Calculated properties

formula, system, method, remark, result
clean Cu(111) surface, "inhibitor layer of 1,3-diisopropylimidazol-2-ylidene (bound by IiPr → IiPr*), 1.48 nm² cell", r2SCAN+rVV10, this method missed its lab check on layers' densities and losses, "θ_sat, until sites run out or further molecules gain over 0.5 eV less than the first 1.3 molecules per nm²"
non-crystalline TiO2 with 4.1 surface OH groups per square nanometer, "inhibitor layer of butanethiol (bound by BuSH + OH* → C4H9S* + H2O), 1.46 nm² cell", HSE06-D3(BJ)//r2SCAN+rVV10, r2SCAN+rVV10 missed its lab check on layers' densities and losses; one patch of a glass that a learned potential made; the full layer is unfavourable at 200 °C and 100 Pa, "θ_sat, until sites run out or further molecules gain over 0.6 eV less than the first 2.7 molecules per nm²"